Computed values

compound, space group, system, functional, shortest Pt–Pt distance [Å], minimum interatomic distance r_min for Pt-Ni pairs [Å], minimum interatomic distance r_min for Pt-Si pairs [Å], shortest Ni–Ni distance [Å], minimum interatomic distance r_min for Ni-Si pairs [Å], shortest Si–Si distance [Å]
NiSi2, Fm-3m, "randomly placed Pt atoms on Ni sites, 2.9 per 100 lattice sites, or 9% of the Ni sites", DFT-PBEsol, 3.86, 3.80, 2.43, 3.73, 2.31, 2.53